Calculated properties

gaseous PbEt3 by PBE0-D3(BJ) => r(Pb-C) between the central atom and the ligand 2.282 angstrom, q_IAO of the central Pb 0.65 e, q(Pb) of the central atom from Bader analysis 0.82 e